gas-phase reaction Pt(CO)3 → Pt(CO)2 + CO
functional: PBE0-D3(BJ)
remark: not checked against measurements
BDE at 298 K: 99.9 kJ/mol
ΔS_rxn at 298 K and 1 bar: 146 J/(mol K)

gas-phase reaction Sn(CH2Ph)Cl3 → SnCl3 + CH2Ph
functional: PBE0-D3(BJ)
BDE at 298 K: 222.2 kJ/mol
ΔS_rxn at 298 K and 1 bar: 180 J/(mol K)

gas-phase reaction GeMe3(acac) → GeMe2(acac) + Me, acac: acetylacetonato
functional: PBE0-D3(BJ)
BDE at 298 K: 227.2 kJ/mol
ΔS_rxn at 298 K and 1 bar: 140 J/(mol K)

gas-phase reaction Ge(tBu)4 → Ge(tBu)3 + tBu
functional: r2SCAN-D4//PBE0-D3(BJ)
BDE at 298 K: 219.7 kJ/mol